Compound & Case & Method & Remark & C_Q (e²qQ/h) of ⁶⁷Zn [MHz] \\
\hline
amorphous GaZnO_x (Ga/Zn = 1/2) & Zn atom (bonded to 3 O; to 4 O without the defect; 2.37 Å from the defect) at an O vacancy (charge +2; the missing O was bonded to 1 Ga and 3 Zn; nearest metals Ga at 2.1 Å, Zn at 2.4 Å, Zn at 2.4 Å, Zn at 2.6 Å and Zn at 3.3 Å) & LAK on r2SCAN geometries & such values missed their lab check; a learned potential made the glass; includes a lasting rearrangement of the glass & 60.3 \\